Simulation summary

gaseous Ru(OMe)2 (name: dimethoxoruthenium) was studied in ωB97M-V//ωB97X-D3(BJ) (remark: not checked against measurements), where its vertical ionization energy equals 8.39 eV, its vertical electron affinity equals 1.36 eV, its adiabatic electron affinity equals 1.54 eV and its anion vertical detachment energy equals 1.66 eV. Within r²SCAN-D4//ωB97X-D3(BJ), gaseous AsH2 (name: arsenic dihydride) (remark: not checked against measurements) is found to have a vertical ionization energy of 9.66 eV, a vertical electron affinity of 1.14 eV, an adiabatic electron affinity of 1.16 eV and an anion vertical detachment energy of 1.15 eV. Within CCSD(T)//ωB97X-D3(BJ), gaseous Si(allyl)Me3 (name: (allyl)trimethylsilane) (remark: not checked against measurements) is found to have a vertical ionization energy of 9.09 eV and an adiabatic ionization energy of 8.36 eV. Within PBE0-D3(BJ)//ωB97X-D3(BJ), gaseous HfCp2Br (name: bromobis(cyclopentadienyl)hafnium) (remark: not checked against measurements) is found to have a vertical ionization energy of 5.95 eV, an adiabatic ionization energy of 5.91 eV, a vertical electron affinity of 0.22 eV, an adiabatic electron affinity of 0.47 eV and an anion vertical detachment energy of 0.57 eV. gaseous SnEtCl (name: chloro(ethyl)tin) was studied in CCSD(T)//ωB97X-D3(BJ) (remark: not checked against measurements), where its vertical ionization energy equals 8.56 eV, its adiabatic ionization energy equals 8.20 eV, its vertical electron affinity equals 1.08 eV, its adiabatic electron affinity equals 1.25 eV and its anion vertical detachment energy equals 1.33 eV. Within ωB97M-V//ωB97X-D3(BJ), gaseous AlMe2(OPh) (name: dimethyl(phenoxo)aluminium) (remark: not checked against measurements) is found to have a vertical ionization energy of 8.22 eV, an adiabatic ionization energy of 7.77 eV, an adiabatic electron affinity of 0.12 eV and an anion vertical detachment energy of 1.07 eV. gaseous SnEt3Cl (name: chlorotriethyltin) was studied in PBE0-D3(BJ)//ωB97X-D3(BJ) (remark: not checked against measurements), where its vertical ionization energy equals 8.97 eV, its adiabatic ionization energy equals 8.25 eV, its adiabatic electron affinity equals 0.18 eV and its anion vertical detachment energy equals 1.83 eV. gaseous AlHF (name: fluorohydridoaluminium) was studied in ωB97M-V//ωB97X-D3(BJ) (remark: not checked against measurements), where its vertical ionization energy equals 8.40 eV, its vertical electron affinity equals 1.07 eV, its adiabatic electron affinity equals 1.37 eV and its anion vertical detachment energy equals 1.57 eV. Within ωB97M-V//ωB97X-D3(BJ), gaseous InMe(PH3) (name: methyl(phosphine)indium) (remark: not checked against measurements) is found to have a vertical ionization energy of 7.16 eV and an adiabatic ionization energy of 6.86 eV. gaseous BF3(OH2) (name: aquatrifluoroboron) was studied in ωB97M-V//ωB97X-D3(BJ) (remark: not checked against measurements; unsure, as CCSD(T) disagrees), where its vertical ionization energy equals 13.96 eV. Within PBE0-D3(BJ)//ωB97X-D3(BJ), gaseous IrO2I2 (name: diiododioxoiridium) (remark: not checked against measurements; the double hybrid and the other functionals disagree) is found to have a vertical ionization energy of 9.02 eV. gaseous Ag(MeCp) (name: (methylcyclopentadienyl)silver) was studied in B2GP-PLYP-D3(BJ)//ωB97X-D3(BJ) (remark: not checked against measurements), where its vertical ionization energy equals 7.33 eV, its adiabatic ionization energy (the cation is rearranged) equals 6.95 eV, its vertical electron affinity equals 1.06 eV, its adiabatic electron affinity equals 1.22 eV and its anion vertical detachment energy equals 1.45 eV. gaseous Mg(OH)(OMe) (name: hydroxo(methoxo)magnesium) was studied in B2GP-PLYP-D3(BJ)//ωB97X-D3(BJ) (remark: not checked against measurements), where its vertical ionization energy equals 9.79 eV, its adiabatic ionization energy equals 9.33 eV, its adiabatic electron affinity equals 0.31 eV and its anion vertical detachment energy equals 0.92 eV. Within B2GP-PLYP-D3(BJ)//ωB97X-D3(BJ), gaseous TiCl2(OH)2 (name: dichlorodihydroxotitanium) (remark: not checked against measurements) is found to have a vertical ionization energy of 11.17 eV, an adiabatic ionization energy of 10.52 eV, a vertical electron affinity of 0.95 eV, an adiabatic electron affinity of 1.71 eV and an anion vertical detachment energy of 2.32 eV. gaseous B(NH2) (name: amidoboron) was studied in B2GP-PLYP-D3(BJ)//ωB97X-D3(BJ), where its vertical ionization energy equals 8.92 eV. Within ωB97M-V//ωB97X-D3(BJ), gaseous PbI3 (name: lead triiodide) (remark: not checked against measurements) is found to have a vertical ionization energy of 8.53 eV, an adiabatic ionization energy (the cation is rearranged) of 7.75 eV and an adiabatic electron affinity of 4.32 eV. gaseous SnCl3(O2CH) (name: trichloro(formato)tin) was studied in r²SCAN-D4//ωB97X-D3(BJ) (remark: not checked against measurements), where its vertical ionization energy equals 10.86 eV, its adiabatic ionization energy (the cation is rearranged) equals 10.22 eV, its vertical electron affinity equals 1.04 eV, its adiabatic electron affinity equals 2.52 eV and its anion vertical detachment energy equals 3.72 eV. gaseous RhCp(thf) (name: (cyclopentadienyl)(tetrahydrofuran)rhodium) was studied in PBE0-D3(BJ)//ωB97X-D3(BJ) (remark: not checked against measurements), where its vertical ionization energy equals 5.95 eV and its adiabatic ionization energy equals 5.49 eV. gaseous IrCl(PF3) (name: chloro(trifluorophosphine)iridium) was studied in CCSD(T)//ωB97X-D3(BJ) (remark: not checked against measurements; not a one-electron transition, so may not be a spectrum's first strong band), where its vertical ionization energy equals 9.85 eV. Within PBE0-D3(BJ)//ωB97X-D3(BJ), gaseous NiF(OH) (name: fluoro(hydroxo)nickel) (remark: not checked against measurements) is found to have a vertical ionization energy of 10.98 eV, an adiabatic ionization energy of 10.81 eV, a vertical electron affinity of 1.61 eV, an adiabatic electron affinity of 1.80 eV and an anion vertical detachment energy of 2.03 eV. Within r²SCAN-D4//ωB97X-D3(BJ), gaseous SiCl(NCO) (name: chloro(isocyanato)silicon) (remark: not checked against measurements) is found to have a vertical ionization energy of 9.52 eV, an adiabatic ionization energy of 9.07 eV, a vertical electron affinity of 1.10 eV, an adiabatic electron affinity of 1.36 eV and an anion vertical detachment energy of 1.59 eV. gaseous HfCl3I (name: trichloroiodohafnium) was studied in CCSD(T)//ωB97X-D3(BJ) (remark: not checked against measurements), where its vertical ionization energy equals 10.26 eV, its adiabatic ionization energy equals 9.94 eV and its adiabatic electron affinity equals 1.25 eV. gaseous C5Me5 (name: pentamethylcyclopentadienyl radical) was studied in PBE0-D3(BJ)//ωB97X-D3(BJ) (remark: not checked against measurements), where its vertical ionization energy equals 6.91 eV, its vertical electron affinity equals 0.98 eV and its anion vertical detachment energy equals 1.40 eV. gaseous ZnBr (name: zinc monobromide) was studied in PBE0-D3(BJ)//ωB97X-D3(BJ) (remark: not checked against measurements), where its vertical ionization energy equals 8.82 eV, its adiabatic ionization energy equals 8.73 eV, its vertical electron affinity equals 1.87 eV, its adiabatic electron affinity equals 2.14 eV and its anion vertical detachment energy equals 2.53 eV. Within ωB97M-V//ωB97X-D3(BJ), gaseous CF2=CFCH=CH2 (name: 1,1,2-trifluoro-1,3-butadiene) is found to have a vertical ionization energy of 9.12 eV, an adiabatic ionization energy of 8.75 eV and an adiabatic electron affinity of 0.02 eV. gaseous ZnFCl (name: chlorofluorozinc) was studied in PBE0-D3(BJ)//ωB97X-D3(BJ), where its vertical ionization energy equals 11.99 eV. gaseous Sb(SiMe3)2 (name: bis(trimethylsilyl)antimony) was studied in r²SCAN-D4//ωB97X-D3(BJ) (remark: not checked against measurements), where its vertical ionization energy equals 7.43 eV, its vertical electron affinity equals 1.49 eV, its adiabatic electron affinity equals 1.69 eV and its anion vertical detachment energy equals 1.86 eV. gaseous WOCl4(SMe2) (name: tetrachloro(dimethyl sulfide)oxotungsten) was studied in PBE0-D3(BJ)//ωB97X-D3(BJ) (remark: not checked against measurements), where its vertical ionization energy equals 9.51 eV, its vertical electron affinity equals 3.01 eV, its adiabatic electron affinity equals 3.25 eV and its anion vertical detachment energy equals 3.46 eV. gaseous Si(OH) (name: hydroxosilicon) was studied in PBE0-D3(BJ)//ωB97X-D3(BJ) (remark: not checked against measurements), where its vertical ionization energy equals 7.15 eV, its adiabatic ionization energy equals 6.77 eV, its vertical electron affinity equals 0.41 eV, its adiabatic electron affinity equals 0.51 eV and its anion vertical detachment energy equals 0.62 eV. Within B2GP-PLYP-D3(BJ)//ωB97X-D3(BJ), gaseous WCp(CO) (name: carbonyl(cyclopentadienyl)tungsten) (remark: not checked against measurements; a ground state's spin is unsure) is found to have a vertical ionization energy of 6.95 eV, an adiabatic ionization energy of 6.27 eV and a vertical electron affinity of 0.91 eV. Within B2GP-PLYP-D3(BJ)//ωB97X-D3(BJ), gaseous GeI3 (name: triiodogermyl radical) (remark: not checked against measurements) is found to have a vertical ionization energy of 8.14 eV, an adiabatic ionization energy of 7.52 eV and an adiabatic electron affinity of 3.69 eV. Within PBE0-D3(BJ)//ωB97X-D3(BJ), gaseous CrO2(OH)2 (name: dihydroxodioxochromium) (remark: not checked against measurements; the double hybrid and the other functionals disagree) is found to have a vertical ionization energy of 11.61 eV, an adiabatic ionization energy of 10.97 eV, a vertical electron affinity of 1.99 eV, an adiabatic electron affinity of 2.79 eV and an anion vertical detachment energy of 3.73 eV.